DFT results

## PdAg8 [I4/mmm]
HISS results
density of states N(E) averaged over approximately E_F ± 0.4 eV: 0.170 states/eV per atom

## CaYPt2 [Fm-3m], Ir_Pt center, sublattice concentration 1/16
DFT-HSE06 results
density of states N(E) averaged over approximately E_F ± 0.4 eV: 0.358 states/eV per atom

## Lu5Si3 [P63/mcm], neutral Lu vacancy (8-fold site), 32-atom cell
r2SCAN+D3(BJ)+SOC results
density of states N(E) averaged over approximately E_F ± 0.4 eV: 0.426 states/eV per atom

## ordered Sn0.6Ge0.4S0.4Se1.6 [P-3m1]
HSE06+D3(BJ) results
density of states N(E) averaged over approximately E_F ± 0.4 eV: 0.049 states/eV per atom

## TiNb2V3N6 [P1]
DFT-r2SCAN results
density of states N(E) averaged over approximately E_F ± 0.4 eV: 0.542 states/eV per atom

## Ti2TaMoSi4 [Pmm2]
WC results
density of states N(E) averaged over approximately E_F ± 0.4 eV: 0.542 states/eV per atom

## low-temperature orthorhombic La2CuO4, Pb_La center, sublattice concentration 1/8
DFT-PBEsol results
density of states N(E) averaged over approximately E_F ± 0.4 eV: 0.188 states/eV per atom

## As [C2/m]
PBEsol+D3(BJ) results
density of states N(E) averaged over approximately E_F ± 0.4 eV: 0.421 states/eV per atom

## YCo4Ni8 [C2/m]
DFT-HSE06 results
density of states N(E) averaged over approximately E_F ± 0.4 eV: 0.249 states/eV per atom
spin polarization near E_F: -9.65 %
max. atomic spin moment m_s: 2.165 Bohr magnetons

## HfTaNbC3 [P3m1]
r2SCAN+SOC results
density of states N(E) averaged over approximately E_F ± 0.4 eV: 0.388 states/eV per atom

## Sr2CuO3 [Immm], C_O center (next to 2 Cu), C doping level: 16.7%
DFT-r2SCAN results
density of states N(E) averaged over approximately E_F ± 0.4 eV: 0.278 states/eV per atom

## Heusler ZrRu2Sn
DFT-r2SCAN results
density of states N(E) averaged over approximately E_F ± 0.4 eV: 0.198 states/eV per atom

## Ti8GaC4 [I4/m]
DFT-HSE06 results
density of states N(E) averaged over approximately E_F ± 0.4 eV: 0.402 states/eV per atom

## ordered Cu3In0.5Ga0.5 [P-6m2], In_Cu⁰ center (site 2 of 2), 24-atom host supercell
optB86b-vdW results
density of states N(E) averaged over approximately E_F ± 0.4 eV: 0.299 states/eV per atom

## La3Al2Ge4 [C2/m]
DFT (LDA) results
density of states N(E) averaged over approximately E_F ± 0.4 eV: 0.515 states/eV per atom

## Ta2Pt [I4/mcm], Hf_Ta center, sublattice concentration 1/16
DFT-PBEsol results
density of states N(E) averaged over approximately E_F ± 0.4 eV: 0.766 states/eV per atom